Computed values

Compound; System; Functional; Remark; Result
low-density non-crystalline InGaZnO₄ (mass density 4.75 g/cm³); O atom (neighbours Zn at 1.98 Å (which has 4 O), Zn at 2.06 Å (5 O), In at 2.10 Å (5 O), In at 2.16 Å (5 O)), quenched sample no. 6, free of defects, convolved with a 1 eV broadening function, energies calibrated on the observed peak of ZnO; LAK with a full core hole on r²SCAN geometries; "such values missed their lab check; a learned potential made the glass"; "O K-edge absorption onset at a cross section of 0.25 Mb 531.47 eV; centroid energy of the O K-edge absorption spectrum between 528 and 548 eV 538.76 eV; oxygen K-edge absorption peak energy (1st of 3 peaks) 533.4 eV; energy of the 2nd of 3 peaks in the O K-edge XANES 537.1 eV; photon energy at the 3rd of 3 O K-edge absorption maxima 542.3 eV"
a-In-Ga-O (cation ratio In:Ga = 2:1); O atom (of those within 4 Å) whose 1s level changes most at an O vacancy (charge +2); LAK with a full core hole on r²SCAN geometries; "such values missed their lab check; a learned potential made the glass; some sites aren't minima in HSE06; some sites include a lasting rearrangement of the glass"; "35-site average of the O K-shell photoabsorption threshold Eth (0.25 Mb crossing, 1 eV smearing, calibrated to the experimental ZnO peak position) 531.64 eV; minimum O K-edge absorption onset over 35 sites (cross-section threshold 0.25 Mb, 1 eV broadening, calibrated to the measured ZnO peak) 530.60 eV; onset energy E_onset of the O K absorption edge at 0.25 Mb (largest of 35 site values, 1 eV broadening, calibrated against the measured ZnO peak) 532.51 eV; 1σ spread in the O K-edge onset energy across 35 sites 0.51 eV; mean O K-edge onset energy of the 11 sites coordinated by 2 In and 1 Ga (at a cross section of 0.25 Mb, 1 eV broadening, aligned to the experimental ZnO peak) 531.53 eV; mean O K-edge onset energy of the 7 sites coordinated by 2 In and 2 Ga (at a cross section of 0.25 Mb, 1 eV broadening, aligned to the experimental ZnO peak) 531.93 eV"
amorphous In-Ga-Zn oxide (In:Ga:Zn = 3:2:1); "O atom (neighbours Ga at 1.93 Å (which has 4 O), In at 2.04 Å (4 O), In at 2.20 Å (5 O), In at 2.50 Å (5 O); 2.03 Å from the defect) at an O vacancy (charge +2; the missing O was bonded to 1 In, 1 Ga and 1 Zn; nearest metals Ga at 2.1 Å, Zn at 2.1 Å, In at 2.2 Å, Ga at 3.1 Å and Ga at 3.3 Å), 1 eV broadening, energy scale calibrated to ZnO's measured peak"; LAK with a full core hole on r²SCAN geometries; "such values missed their lab check; a learned potential made the glass"; "O K-edge absorption onset at a cross section of 0.25 Mb 532.00 eV; centroid energy of the O K-edge absorption spectrum between 528 and 548 eV 538.58 eV; oxygen K-edge absorption peak energy (1st of 2 peaks) 533.4 eV; energy of the 2nd of 2 peaks in the O K-edge XANES 537.4 eV"
amorphous In-Zn oxide (In:Zn = 2:1); "O atom (of a hydroxyl; neighbours Zn at 1.96 Å (which has 4 O), In at 2.18 Å (6 O); H at 0.979 Å; 0.98 Å from the defect) at interstitial H (charge +1; as a hydroxyl; nearest metals Zn at 2.4 Å, Zn at 2.5 Å, In at 2.6 Å, Zn at 2.6 Å and Zn at 3.0 Å), 1 eV broadening, energy scale calibrated to ZnO's measured peak"; r²SCAN with a full core hole; "such values missed their lab check; a learned potential made the glass"; "O K-edge absorption onset at a cross section of 0.25 Mb 533.28 eV; centroid energy of the O K-edge absorption spectrum between 528 and 548 eV 539.11 eV; oxygen K-edge absorption peak energy (1st of 3 peaks) 535.7 eV; energy of the 2nd of 3 peaks in the O K-edge XANES 537.1 eV; photon energy at the 3rd of 3 O K-edge absorption maxima 538.8 eV"